First-principles data

Sc$_4$ZrZn (P4/mmm) / LDA / calculated energy gap 0.0 eV